{"compound": "orthorhombic InSc₂Y₂N₅", "space_group": "Imm2", "method": "DFT-HSE06", "strong-absorption onset (α = 10 μm⁻¹) [eV]": 2.660, "R(589 nm) [%]": 26.03, "refractive index n (λ = 589 nm)": 3.083, "589 nm extinction coefficient": 0.027, "refractive index n (λ = 193 nm)": 2.460, "193 nm extinction coefficient": 1.333}
{"compound": "orthorhombic CN₂OS₂", "space_group": "P2₁2₁2₁", "method": "rev-vdW-DF2", "strong-absorption onset (α = 10 μm⁻¹) [eV]": 2.504, "R(589 nm) [%]": 18.49, "refractive index n (λ = 589 nm)": 2.509, "589 nm extinction coefficient": 0.000, "refractive index n (λ = 193 nm)": 1.569, "193 nm extinction coefficient": 0.805}
{"compound": "monoclinic In₂F₃", "space_group": "C2/m", "method": "DSH", "strong-absorption onset (α = 10 μm⁻¹) [eV]": 3.405, "R(589 nm) [%]": 12.18, "refractive index n (λ = 589 nm)": 2.072, "589 nm extinction coefficient": 0.000, "refractive index n (λ = 193 nm)": 1.317, "193 nm extinction coefficient": 1.320}
{"compound": "orthorhombic HgAg₂GeS₄", "space_group": "Pmn2₁", "system": "on the lattice of Ag2HgGeSe4", "method": "HSE12s", "strong-absorption onset (α = 10 μm⁻¹) [eV]": 2.571, "R(589 nm) [%]": 22.14, "refractive index n (λ = 589 nm)": 2.717, "589 nm extinction coefficient": 0.378, "refractive index n (λ = 193 nm)": 2.237, "193 nm extinction coefficient": 1.049}
{"compound": "In5GaP3Sb3", "space_group": "Pmm2", "method": "TASK", "strong-absorption onset (α = 10 μm⁻¹) [eV]": 2.105, "R(589 nm) [%]": 31.90, "refractive index n (λ = 589 nm)": 3.529, "refractive index n (λ = 193 nm)": 1.316, "193 nm extinction coefficient": 2.408}
{"compound": "tetragonal Zr₃HfO₈", "space_group": "I-42m", "system": "-0.75% biaxial strain in the (100) plane", "method": "DD-RSH-CAM", "strong-absorption onset (α = 10 μm⁻¹) [eV]": 7.005, "R(589 nm) [%]": 12.37, "refractive index n (λ = 589 nm)": 2.085, "589 nm extinction coefficient": 0.000, "refractive index n (λ = 193 nm)": 2.527, "193 nm extinction coefficient": 0.000}
{"compound": "CaHF", "space_group": "P4/nmm", "method": "DFT-r2SCAN", "strong-absorption onset (α = 10 μm⁻¹) [eV]": 4.693, "R(589 nm) [%]": 6.954, "refractive index n (λ = 589 nm)": 1.716, "589 nm extinction coefficient": 0.000, "refractive index n (λ = 193 nm)": 1.849, "193 nm extinction coefficient": 0.719}
{"compound": "Al8N2AsP3Sb2", "space_group": "C2", "system": "on the lattice of Ga8N2AsP3Sb2", "method": "r2SCANh", "strong-absorption onset (α = 10 μm⁻¹) [eV]": 2.713, "R(589 nm) [%]": 28.61, "refractive index n (λ = 589 nm)": 3.300, "589 nm extinction coefficient": 0.003, "refractive index n (λ = 193 nm)": 1.949, "193 nm extinction coefficient": 2.598}